DFT results

## the aqueous oxidation of the Si-H bond of Si(OSiH3)(SiH3)2-H (a cluster model of silicon's native oxide) by ClO⁻, 3 further explicit waters, etchant at 1 mol/L, multistep oxidation
ωB97M-V/SMD//B3LYP-D4 results
remark: this method missed its lab check; only the oxidant's O transfer was searched, and its Cl transfer may be much faster
gas-phase ΔE_el part of the activation Gibbs energy at 25 °C: -61.3 kJ mol⁻¹
implicit solvation contribution to the free energy barrier at 25 °C: 54.5 kJ mol⁻¹
vibrational zero-point term in the activation Gibbs energy at T = 25 °C: 8.7 kJ mol⁻¹
thermal enthalpy part of the Gibbs energy barrier at 25 °C: -3.5 kJ mol⁻¹
−TΔS‡ at 25 °C: 66.6 kJ mol⁻¹

## the aqueous cleavage of the Ga-As bond of Ga(OH)2(H2O)-AsH2 (a cluster model of GaAs) by HF, 4 further explicit waters, etchant at 1 mol/L, a path on which the metal first binds the new group
ωB97M-V/SMD//B3LYP-D4 results
remark: this method missed its lab check; the metal has fewer neighbors than in many solids, so may react far more easily than its film; the metal may hold too few waters; ωB97M-V's barriers on metals are below measured ones
gas-phase ΔE_el part of the activation Gibbs energy at 25 °C: 124.0 kJ mol⁻¹
implicit solvation contribution to the free energy barrier at 25 °C: -33.9 kJ mol⁻¹
vibrational zero-point term in the activation Gibbs energy at T = 25 °C: -12.6 kJ mol⁻¹
thermal enthalpy part of the Gibbs energy barrier at 25 °C: -2.6 kJ mol⁻¹
−TΔS‡ at 25 °C: 6.6 kJ mol⁻¹

## acid hydrolysis of the Ge–O bond in the GeO2 cluster model Ge(OH)3-OGe(OH)3 by aqueous H3O⁺, no further explicit waters, etchant at 1 mol/L, associative path
ωB97M-V/SMD//B3LYP-D4 results
remark: this method missed its lab check; with so few waters the barrier may be far off
gas-phase ΔE_el part of the activation Gibbs energy at 25 °C: 16.5 kJ mol⁻¹
implicit solvation contribution to the free energy barrier at 25 °C: 37.0 kJ mol⁻¹
vibrational zero-point term in the activation Gibbs energy at T = 25 °C: 0.9 kJ mol⁻¹
thermal enthalpy part of the Gibbs energy barrier at 25 °C: -1.4 kJ mol⁻¹
−TΔS‡ at 25 °C: 3.6 kJ mol⁻¹

## aqueous cleavage of the Ge-Si bond of Ge(OH)2-Si on an edge of a ten-atom cage cut from silicon and capped with H, as on a (100) face, with Si elsewhere (a cluster model of SiGe) by water, 3 further explicit waters, in pure water, direct path with no adduct
ωB97M-V/SMD//B3LYP-D4 results
remark: this method missed its lab check; rough, as its top isn't a saddle; ωB97M-V's barriers for Ge and SiGe are far above those from measured etch rates
gas-phase ΔE_el part of the activation Gibbs energy at 25 °C: 87.9 kJ mol⁻¹
implicit solvation contribution to the free energy barrier at 25 °C: -12.1 kJ mol⁻¹
vibrational zero-point term in the activation Gibbs energy at T = 25 °C: 4.8 kJ mol⁻¹
thermal enthalpy part of the Gibbs energy barrier at 25 °C: -4.4 kJ mol⁻¹
−TΔS‡ at 25 °C: 54.5 kJ mol⁻¹

## aqueous cleavage of the Si-Si bond of SiH(OSiH3)(SiH3)-SiH3 (a cluster model of silicon's native oxide) by OH⁻ with N(CH3)4⁺, 3 further explicit waters, etchant at 1 mol/L, its parts already together, associative path
ωB97M-V/SMD//B3LYP-D4 results
remark: this method missed its lab check; rough, as its top isn't a saddle
gas-phase ΔE_el part of the activation Gibbs energy at 25 °C: -43.2 kJ mol⁻¹
implicit solvation contribution to the free energy barrier at 25 °C: 13.1 kJ mol⁻¹
vibrational zero-point term in the activation Gibbs energy at T = 25 °C: 5.1 kJ mol⁻¹
thermal enthalpy part of the Gibbs energy barrier at 25 °C: 3.8 kJ mol⁻¹
−TΔS‡ at 25 °C: 45.5 kJ mol⁻¹

## aqueous cleavage of the Ge-Ge bond of Ge(OGeH3)3-GeH3 (a cluster model of germanium under its native oxide) by HF, 3 further explicit waters, etchant at 1 mol/L, associative path
ωB97M-V/SMD//B3LYP-D4 results
remark: this method missed its lab check; ωB97M-V's barriers for Ge and SiGe are far above those from measured etch rates
gas-phase ΔE_el part of the activation Gibbs energy at 25 °C: 126.9 kJ mol⁻¹
implicit solvation contribution to the free energy barrier at 25 °C: -30.9 kJ mol⁻¹
vibrational zero-point term in the activation Gibbs energy at T = 25 °C: 4.6 kJ mol⁻¹
thermal enthalpy part of the Gibbs energy barrier at 25 °C: -0.9 kJ mol⁻¹
−TΔS‡ at 25 °C: 57.1 kJ mol⁻¹

## aqueous cleavage of the Si-O bond of SiF-O at a corner of the prism Si6O9, on the edge between its two triangles, whose other corners bear H (a cluster model of SiO2) by water (helped by H3PO4), 3 further explicit waters, etchant at 1 mol/L, associative path
ωB97M-V/SMD//B3LYP-D4 results
remark: this method missed its lab check
gas-phase ΔE_el part of the activation Gibbs energy at 25 °C: -34.9 kJ mol⁻¹
implicit solvation contribution to the free energy barrier at 25 °C: 54.0 kJ mol⁻¹
vibrational zero-point term in the activation Gibbs energy at T = 25 °C: -6.9 kJ mol⁻¹
thermal enthalpy part of the Gibbs energy barrier at 25 °C: -0.8 kJ mol⁻¹
−TΔS‡ at 25 °C: 60.2 kJ mol⁻¹

## aqueous reaction of H2SO5 with Ge(GeH3)3-GeH3 (a model cluster for germanium) that oxidizes the Ge–Ge bond, 3 further explicit waters, etchant at 1 mol/L, its parts already together, one-step oxidation
ωB97M-V/SMD//B3LYP-D4 results
remark: this method missed its lab check; probably too high, as this functional overestimates saddles with a long O-O bond; ωB97M-V's barriers for Ge and SiGe are far above those from measured etch rates
gas-phase ΔE_el part of the activation Gibbs energy at 25 °C: 35.9 kJ mol⁻¹
implicit solvation contribution to the free energy barrier at 25 °C: 58.2 kJ mol⁻¹
vibrational zero-point term in the activation Gibbs energy at T = 25 °C: -6.2 kJ mol⁻¹
thermal enthalpy part of the Gibbs energy barrier at 25 °C: 3.9 kJ mol⁻¹
−TΔS‡ at 25 °C: 50.7 kJ mol⁻¹